{"compound": "shorted capacitor of wurtzite Al0.67Sc0.33N (0001) on Pt(111) and under Ti(0001)", "system": "8 cation planes thick, ordered alloy with zigzag chains of the rarer cation, fcc Pt and hcp Ti strained to fit the film, single domain, polarized away from the top interface", "method": "LDA on r²SCAN+rVV10 geometries", "remark": "not checked against measurements; an electrode reconstructed; an interface reacted", "out-of-plane electric field in the film (negative when opposite to the polarization) [MV/cm]": 6.1}
{"compound": "bare Cu(111)", "system": "C atom (bonded to 3 H and C; one of 6 alike) of intact adsorbed Mo(NtBu)2(NMe2)2, coverage 0.67 per nm²", "method": "RPBE ΔSCF on r²SCAN+rVV10 geometries", "remark": "its lab check passed, but had no case like this; the hole is probably overscreened in this small cell; a charge-transfer final state, so the main line may lie higher", "C 1s BE (vs. E_F, one-point calibration to experiment) [eV]": 285.28}
{"compound": "bare (100) face of MgO", "system": "C atom (bonded to 3 H and C; one of 4 alike) of intact adsorbed SiH2(NEt2)2, at a coverage of 0.57/nm²", "method": "r²SCAN+rVV10", "C–H bond length [Å]": 1.09, "d_C-C [Å]": 1.52, "height above the topmost non-hydrogen atom of the adsorbate-free surface [Å]": 4.5}
{"compound": "amorphous In-Zn oxide (In:Zn = 1:1)", "system": "In atom (neighbours O at 2.04, 2.04, 2.10, 2.20 and 2.59 Å; nearest metal Zn at 3.00 Å; 2.74 Å from the defect) at an O vacancy (charge +2; the missing O was bonded to 4 In; nearest metals In at 2.6 Å, In at 2.7 Å, In at 2.7 Å, In at 2.8 Å and Zn at 3.4 Å)", "method": "HSE06 on r²SCAN geometries", "remark": "such values missed their lab check, which had only other elements; a learned potential made the glass; includes a lasting rearrangement of the glass", "QCC C_Q for In-115 [MHz]": 321, "η (EFG)": 0.46}
{"compound": "gas-phase dissociation LaCp2Br → LaCp2 + Br", "method": "PBE0-D3(BJ)//ωB97X-D3(BJ)", "remark": "not checked against measurements", "BDE at 0 K [eV]": 4.71}
{"compound": "hexagonal GaN", "system": "N-site vacancy next to Zn on the Ga site, global-minimum configuration found for each charge state", "method": "DD-r²SCAN", "remark": "not checked against measurements", "lowest principal elastic dipole moment at charge 0 (positive sign: defect expands the lattice) [eV]": -2.1, "intermediate eigenvalue of the elastic dipole tensor in charge state 0 (positive for lattice expansion) [eV]": -2.1, "maximum eigenvalue of the elastic dipole tensor P_ij for q = 0 (positive = expansive) [eV]": -0.7}
{"compound": "gaseous TiCl4(py)", "system": "name: tetrachloro(pyridine)titanium", "method": "ωB97X-D3(BJ)", "ZPVE [eV]": 2.668}
{"compound": "CH2CH2OH adsorbed on Ru(0001) precovered with 1.3 dmpd per nm²", "system": "1.59 nm² cell, dmpd: 2,4-dimethylpentadienyl", "method": "rev-vdW-DF2", "q_ads (Bader) [e]": -0.30, "adsorption-induced work function shift Δφ [eV]": -0.23, "highest unscaled harmonic adsorbate frequency ω_max [cm-1]": 3505}
{"compound": "3C-GaP", "system": "H at an interstitial site next to S on the P site, global-minimum configuration found for each charge state", "method": "HSE06", "remark": "the pair may not be bound; not checked against measurements", "formation energy change ΔE_form at the VBM for defect charge +2 and a -1.5% hydrostatic change in cell volume [meV]": 124, "formation energy change ΔE_form at the VBM for defect charge +2 and a +1.5% hydrostatic change in cell volume [meV]": -121, "ΔE_f at -2% biaxial strain in the (001) plane, lowest-energy defect orientation, q = +2, E_F = E_VBM [meV]": 324, "ΔE_f at +2% biaxial strain in the (001) plane, lowest-energy defect orientation, q = +2, E_F = E_VBM [meV]": 70, "formation energy at -1% strain under [110] uniaxial stress relative to the unstrained crystal, charge state +2, energetically most favourable orientation, Fermi level at the valence band maximum [meV]": 147, "formation energy at +1% strain under [110] uniaxial stress relative to the unstrained crystal, charge state +2, energetically most favourable orientation, Fermi level at the valence band maximum [meV]": 0}
{"compound": "gas-phase dissociative electron attachment e⁻ + BPhCl2 → BCl2⁻ + Ph", "method": "r²SCAN-D4//ωB97X-D3(BJ)", "remark": "not checked against measurements", "0 K thermochemical threshold energy [eV]": 3.64}
{"compound": "bare (100) face of TiN", "system": "C atom (in C4H10Al; bonded to 2 H, C and Al; one of 2 alike) of the adsorbed product of the step AlEt3 → AlEt2* + Et*, at a coverage of 0.86/nm²", "method": "r²SCAN+rVV10", "remark": "the product may have lower forms", "length of the shortest carbon–hydrogen bond [Å]": 1.10, "longest C–H bond length [Å]": 1.11, "d_C-C [Å]": 1.54, "C–Al bond length [Å]": 2.01, "height above the topmost non-hydrogen atom of the adsorbate-free surface [Å]": 2.7}
{"compound": "OH-terminated α-cristobalite SiO2(101) with 4.9 single Si-OH groups per nm²", "system": "band of the Mo-Cl stretch of Cl bonded to Mo (one mode per cell) at the reacting site before the step O-MoCl3(OH)* + H2O → O-MoCl2(OH)2* + HCl (earlier: MoCl5 binds at O-H and loses Cl as HCl, then H2O replaces the grafted group's Cl with OH, releasing HCl), 1.6 nm² per periodic cell", "method": "r²SCAN+rVV10", "remark": "such values missed their lab check in r2SCAN+rVV10; less sure, as it couples to atoms that were held", "harmonic frequency ω [cm-1]": 411, "harmonic freq. (deuterated, H → D) [cm-1]": 414}
{"compound": "HfN", "space_group": "Fm-3m, #225", "system": "In at an interstitial site", "method": "RPBE on r²SCAN geometries", "remark": "not checked against measurements; it pushes an atom of N off its site", "solution energy of In relative to bulk In [eV]": 12.50}
{"compound": "Pt(111)/wz-Al0.67Sc0.33N(0001)/Pt(111) heterostructure under short-circuit conditions", "system": "8 cation planes thick, ordered alloy with zigzag chains of the rarer cation, fcc Pt strained to fit the film, abrupt single-domain model, with 1 N removed and 1 O added for each outermost cation at its top interface, polarized away from the top interface", "method": "RPBE on r²SCAN+rVV10 geometries", "remark": "not checked against measurements; includes any change in the interface's reconstruction", "ΔE relative to the stoichiometric interface, N2 and O2 references at 0 K, uncorrected [eV per N replaced]": -3.22}
{"compound": "β-Ga2O3", "space_group": "C2/m, #12", "system": "interstitial O next to Si on the Ga site, charge +1, at a 4-fold site of Ga and a 3-fold site of O, Cs symmetry, atom: the defect's O, with 1 O and 1 Si as neighbours", "method": "r2SCAN", "maximum eigenvalue of the atom's 3×3 on-site Hessian block (all other atoms frozen) [eV/Å²]": 36.6, "intermediate principal value of the onsite force-constant tensor Φ_ii (all other atoms clamped) [eV/Å²]": 27.2, "lowest eigenvalue of the single-atom Hessian (all other atoms frozen) [eV/Å²]": 3.76}
{"compound": "Ge4SeS3", "space_group": "P-1", "system": "Au on Ge's site, an ordered alloy, on the 2i site with 2 S + 1 Se neighbours at a mean 2.48 Å, with the pure elements as reservoirs", "method": "HSE06", "remark": "not checked against measurements", "midgap formation energy [eV]": 0.75, "ground-state defect charge for E_F − E_V = E_g/2 [e]": -1, "ΔE_f(q = +1) with the Fermi energy at the VBM [eV]": 1.27, "ΔE_f(q = 0) with the Fermi energy at the VBM [eV]": 1.35, "ΔE_f(q = -1) with the Fermi energy at the VBM [eV]": 1.57, "ΔE_f(q = -3) with the Fermi energy at the VBM [eV]": 4.07}